First-principles data

* PtAl2 in Fm-3m, Mg on Al's site: DFT-r2SCAN Bader charge on Mg 1.59 e, magnetic moment on the Mg atom 0 μB, trace of the relaxation volume tensor 3.7 Å^3, minimum Mg-Pt distance 2.63 Å, minimum Mg-Al distance 2.97 Å
* magnesium monoxide, Tc_Mg, charge -1, atom: Mg with 6 O at 1.98 to 2.11 Å, 4.2 Å from the defect: DFT-r2SCAN QTAIM atomic charge of Mg in the ground state 1.66 e, Δq_Bader(Mg) relative to the pristine bulk -0.01 e
* tantalum diboride in P6/mmm, vacancy-mediated migration of Mg, substitutional on the Ta site, paired with V_Ta: DFT-r2SCAN (remark: a structure wasn't relaxed in its final electronic state) Q_B(Mg, TS) from Bader charge analysis 1.70 e, μ(Mg) at the transition state 0 μB, relaxation volume at the saddle point 3.7 Å^3, closest Mg-B contact in the saddle-point configuration 2.38 Å, closest Mg-Ta contact in the saddle-point configuration 3.05 Å